Computed values

Crystal; System; Method; Remark; Result
the reaction CCHCH2CCCH2CHC* + O* → CCHCH2CCCHCHC* + OH* on Rh(211); -; RPBE//rev-vdW-DF2; -; activation barrier from the separately adsorbed reactants 1.03 eV
CHC(O)O* + O* → CC(O)O* + OH* on Mo(321); -; RPBE//rev-vdW-DF2; -; activation barrier from the separately adsorbed reactants 1.17 eV
NH3* + O* → NH2* + OH* on Ru(0001) predosed to 11.8 O per nm²; slab area 1.02 × 10⁻¹⁴ cm² per cell; rev-vdW-DF2; this method missed its lab check on clean surfaces' barriers; "activation barrier from the separately adsorbed reactants 1.84 eV; reverse activation barrier from the separately adsorbed products 0.90 eV; energy of the transition state less that on the clean surface, both relative to the gas 1.41 eV"
reaction IrCl* + H* → Ir* + HCl* on Ir(111); -; rev-vdW-DF2; "this method missed its lab check; only an estimate, as no saddle converged"; activation barrier from the separately adsorbed reactants 2.05 eV